DFT results

According to r2SCAN+rVV10, a surface Ti atom (bonded to H and 5 N; 0.1 Å above the adsorbate-free surface's top heavy atom) beside the adsorbed product of the step N2H4 → NHNH2* + H* (N2H4 dissociates at a bond to H) on pristine TiN (100) facet (coverage 0.86 per nm²) (remark: the program warned about the relaxation's electronic state; the product may have lower forms) has a d(Ti–H) of 1.78 Å, a smallest bond length d(Ti–N) of 2.11 Å and a length of the longest titanium–nitrogen bond of 2.21 Å.